Calculated properties

- gaseous BiH2(OEt): PBE0-D3(BJ) d(Bi-H), centre to ligand 1.802 Å, d(Bi-O), centre to ligand 2.063 Å, intrinsic atomic orbital (IAO) charge of the central Bi atom 0.73 e, q_Bader(Bi), central atom 1.20 e